First-principles data

Mo_Si in free-standing monolayer MoSi₂N₄; dielectric-dependent range-separated hybrid r²SCAN; favoured charge state q for EF in the middle of the gap: 0.00 e; q_max (stable charge states): 1 e; lower limit of the stable charge-state range: -1 e